First-principles data

1. Ta2O5 (Cmmm), (001) biaxial strain, ε = -2.4%: PET-MAD-S 1.6 (machine-learned potential) energy relative to the unstrained cell 29.64 meV/atom, mean in-plane stress, positive in tension -15.29 GPa
2. wurtzite AlSb, shear strain of +3% between the [11-20] and [0001] directions: SCAN energy relative to the unstrained cell 2.141 meV/atom, shear stress 0.776 GPa
3. hcp Al, (0001) biaxial strain, ε = -1%: PET-OMat-S (machine-learned potential) energy relative to the unstrained cell 1.476 meV/atom, mean in-plane stress, positive in tension -1.421 GPa
4. Bi2Ru2O7 (Fd-3m), -1% biaxial strain in the (001) plane: PET-OMat-S+D3(BJ) (machine-learned potential) energy relative to the unstrained cell 2.230 meV/atom, mean in-plane stress, positive in tension -2.932 GPa
5. clinoenstatite (MgSiO3), under uniaxial strain of +3.6% in the [100] direction: PBEsol energy relative to the unstrained cell 7.689 meV/atom, uniaxial stress, positive in tension 6.659 GPa
6. ScInAlN3 (Imm2), -0.5% uniaxial strain along [001]: PBE energy relative to the unstrained cell 0.285 meV/atom, uniaxial stress, positive in tension -1.655 GPa
7. Zn2AsBr (R3m), +2.25% shear strain between [0001] and [1-100]: optB88-vdW energy relative to the unstrained cell 0.285 meV/atom, shear stress 0.126 GPa
8. Sn3S2Se (P-3m1), shear strain of +3.6% between the [0001] and [1-100] directions: MACE-MPA-0 (machine-learned potential) energy relative to the unstrained cell 3.571 meV/atom, shear stress 1.232 GPa